compound	system	method	remark	length of the shortest molybdenum–oxygen bond [Å]	longest Mo–O bond length [Å]	shortest Mo–Mo bond length [Å]	longest Mo-Mo bond distance [Å]	distance from surface Mo to the bonded C atom of the adsorbate [Å]
O(2×1)/Mo(110) with threefold-hollow adsorption at θ_O = 0.5	surface Mo atom (bonded to 2 O and 10 Mo, and to C of the adsorbate; 1.2 Å below the adsorbate-free surface's top heavy atom; one of 2 alike) beside reacted Mo(CO)6 (split into C5MoO5 (on Mo and O) and CO (on Mo)), 0.89 nm⁻² coverage	r²SCAN+rVV10	other products may be lower	2.01	2.07	2.61	3.23	2.50